{"formula": "RbLi2(NH2)3", "sg": "No. 63", "case": "n-type conduction", "xc": "r2SCAN + SOC", "thermopower at 300 K for a doping level of 1e+18 cm⁻³ [uV/K]": -401, "thermopower at 300 K for a doping level of 1e+19 cm⁻³ [uV/K]": -211, "thermopower at 300 K for a doping level of 1e+20 cm⁻³ [uV/K]": -68}
{"formula": "SrAgScS3", "sg": "No. 11", "xc": "r2SCAN", "u_rms(Ag) along a at 298 K [Å]": 0.188, "b-axis RMS displacement of Ag at 298 K [Å]": 0.150, "r.m.s. amplitude of thermal vibration of Ag along the c-axis at T = 298 K [Å]": 0.114, "u_rms(Sr) along a at 298 K [Å]": 0.111, "b-axis RMS displacement of Sr at 298 K [Å]": 0.089, "r.m.s. amplitude of thermal vibration of Sr along the c-axis at T = 298 K [Å]": 0.114}
{"formula": "Ba3Sr2Si2N6", "sg": "No. 15", "xc": "r2SCAN", "Ba phonon band center [cm-1]": 95, "Sr phonon band center [cm-1]": 143, "Si phonon band center [cm-1]": 484, "N phonon band center [cm-1]": 457}
{"formula": "Ba2InRuO6", "sg": "No. 164", "case": "Ba 3d, reference: barium, in space group 229", "xc": "r2SCAN", "EB measured from E_VBM [eV]": 778.73, "chemical shift of the core level [eV]": -1.77, "initial-state term of the binding energy shift ΔEB [eV]": -3.47, "relaxation contribution to the binding energy shift [eV]": 1.71}